Simulation summary

ordered Hf0.5Zr0.5O2 (space group #7), pair made of a hydrogen interstitial defect and yttrium on the hafnium site, polar orthorhombic phase, Hf and Zr in alternate (001) planes, charge +1, spin 1/2, about C1 symmetry, nucleus: Zr with 7 O at 2.06 to 2.24 Å, 2.16 Å from the atom with the most spin by r2SCAN on HSE06 geometries (remark: the isotropic part is numerically unsure by about 3 MHz; the isotropic part lacks core polarization; in a test radical the isotropic part was over 25% off the all-electron value) => ⁹¹Zr Fermi contact term A_iso 11.0 MHz
Co at the coincidence interface of Ir(111) with TiN(001), one solute atom per 1.02 nm², matched at 16:11 surface cells, rotated by 4.3°, TiN strained by 3.6% and 0.3% by DFT (r2SCAN) (remark: not checked against measurements; an idealized interface, with no sites tried inside the TiN) => free-surface segregation energy, solute on the TiN fracture surface, referenced to a substitutional site in bulk iridium (negative if bound) 2.39 eV
α-quartz silicon(IV) oxide, pair made of sulfur on the oxygen site and phosphorus on the silicon site, charge 0, spin 1/2, about C1 symmetry, nucleus: O with 1 P at 1.63 Å and 1 Si at 1.64 Å, 1.63 Å from the atom with the most spin by r2SCAN on HSE06 geometries (remark: this charge is never the stable one) => ¹⁷O quadrupole coupling constant -5.77 MHz, Voronoi spin population of the atom 0.150 electrons
amorphous indium gallium zinc oxide with an atomic ratio of In:Ga:Zn = 1:3:6, O atom (bonded to 4 Zn at 1.94 to 2.00 Å), quenched sample no. 5, free of defects by LAK on r2SCAN geometries (remark: such values missed their lab check; a learned potential made the glass) => nuclear quadrupole coupling constant C_Q of ¹⁷O 1.51 MHz
amorphous ternary oxide containing indium and gallium in a mole ratio of 1 to 5, Ga atom (bonded to 4 O at 1.80 to 1.90 Å), quenched sample no. 7, free of defects by r2SCAN with semicore states (remark: such values missed their lab check; a learned potential made the glass) => ⁷¹Ga quadrupolar coupling constant C_Q -20.4 MHz
reaction Rh(CH2CHCHCH2)(Cp)* + O* → Rh(CH2CHCHCH)(Cp)* + OH* on Rh(111) by harmonic transition-state theory on RPBE//rev-vdW-DF2 (remark: an adsorbate's ring lies on the surface, and has nearly left its metal) => log10 k_fwd (s⁻¹ per site, unit coverages) at 200 °C -4.7, log10 k_fwd (s⁻¹ per site, unit coverages) at 300 °C -1.7, log10 k_fwd (s⁻¹ per site, unit coverages) at 400 °C 0.5
first transition state in the aqueous oxidation of the Si-H bond of Si(SiH3)(OH)2-H (a cluster model of silicon) by H2O2 with HF, 3 further explicit waters, etchant at 1 mol/L, its parts already together, multistep oxidation; at this point: Si-O forms and 2 H transfers by ωB97M-V/SMD//B3LYP-D4 => Si-H Wiberg bond order (bond to the leaving group) 0.86, IAO partial charge of the central Si 1.21 e, IAO atomic charge on the departing H atom -0.22 e, Wiberg bond index (WBI) for the incipient Si–O bond 0.46
4H-SiC (P63mc) with Mg on 6.25% of the Si sites (3.0×10²¹ cm⁻³), periodic array of neutral dopants, site beside 4 C (quasi-cubic), at the undoped r2SCAN lattice, site symmetry 3m, no spin-orbit coupling by LAK on r2SCAN geometries (remark: not checked against measurements; another form is close in energy, and other methods may prefer it; the valence band edge is ill-defined) => calculated center energy of the second-lowest minority-spin in-gap band relative to Ev 1.28 eV, calculated band bottom of the second-lowest minority spin impurity band in the band gap above the valence band maximum 0.75 eV, calculated E_max of the second-lowest minority-spin gap-state band above the VB edge 1.58 eV, electron occupancy of the next-to-lowest minority-spin impurity band in the gap 0.0 %, percentage of the second-lowest minority-spin in-gap impurity band on Mg 8 %, percentage of the second-lowest-energy minority-spin dopant-induced gap band residing on atoms next to magnesium 69 %
InAlP2 (space group P-4m2), Bi on Al's site, with the pure elements as reservoirs by rev-vdW-DF2 with HSE06 band edges (remark: not checked against measurements) => energy of defect formation with the Fermi level at the gap centre 2.81 eV, stable charge state q at midgap EF 0.00 e
c-boron nitride, pair made of magnesium on the boron site and magnesium on the boron site, charge -1, spin 1/2, about C2v symmetry, nucleus: N with 2 B at 1.46 Å and 2 Mg at 1.86 Å, with the most spin by hybrid DFT (HSE06) => ¹⁴N isotropic hyperfine coupling constant 19.3 MHz, ¹⁴N anisotropic hyperfine constant b (A∥ = a + 2b) 30.6 MHz, Voronoi spin population of the atom 0.556 electrons, s contribution to the site's PAW-sphere spin magnetisation 0.015 electrons, site-projected net spin of p character (PAW sphere) 0.409 electrons
rhombohedral Bi2Se3 (space group R-3m), interstitial Pt by G0W0 from r2SCAN + r2SCAN+rVV10 relaxation energies (remark: a lower state may be missing; spin-orbit coupling matters here, and is left out; less sure for a partly filled d or f shell; a charge may not be stable; not converged with the cell's size; not checked against measurements) => (4+/3+) charge transition level above the VBM 0.06 eV, (3+/2+) charge transition level above the VBM 0.15 eV
gaseous BCl(OiPr), name: chloro(isopropoxo)boron by binary-encounter-Bethe (BEB) theory on G0W0 levels//ωB97X-D3(BJ) (remark: not checked against measurements) => rate coefficient for ionization by electron impact (Maxwell–Boltzmann distribution, k_BT_e = 2 eV) 3.2e-16 m³/s, rate coefficient for ionization by electron impact (Maxwell–Boltzmann distribution, k_BT_e = 3 eV) 2.6e-15 m³/s, rate coefficient for ionization by electron impact (Maxwell–Boltzmann distribution, k_BT_e = 5 eV) 1.8e-14 m³/s, rate coefficient for ionization by electron impact (Maxwell–Boltzmann distribution, k_BT_e = 10 eV) 9.9e-14 m³/s